DFT results

zinc-blende boron phosphide (space group No. 216), -0.5% uniaxial deformation along [111]
functional: PET-OMAD-S (machine-learned potential)
strain-induced change in total energy: 0.345 meV/atom
longitudinal stress in uniaxial tension (+) or compression (−): -1.855 GPa

rock-salt NaCl (space group Fm-3m), +1.5% biaxial strain in the (001) plane, other dimensions held
functional: SevenNet-0+D3(BJ) (machine-learned potential)
strain-induced change in total energy: 2.196 meV/atom
half-trace of the in-plane stress tensor (compression negative): 1.034 GPa

dhcp silver, -3% biaxial strain parallel to (0001)
functional: PBE
remark: doubtful
strain-induced change in total energy: 19.68 meV/atom

cubic boron nitride, -1.2% uniaxial deformation along [110]
functional: PET-OMat-S (machine-learned potential)
strain-induced change in total energy: 2.551 meV/atom
longitudinal stress in uniaxial tension (+) or compression (−): -11.05 GPa